CCSD(T)//ωB97X-D3(BJ) run on gas-phase dissociation InMe2Br → InMeBr + CH3 (remark: not checked against measurements) finished: bond dissociation energy at 0 K = 2.65 eV
ωB97M-V//ωB97X-D3(BJ) run on gas-phase dissociation Fe(allyl)2 → Fe(allyl) + allyl (remark: not checked against measurements; a ground state's spin is unsure) finished: bond dissociation energy at 0 K = 3.25 eV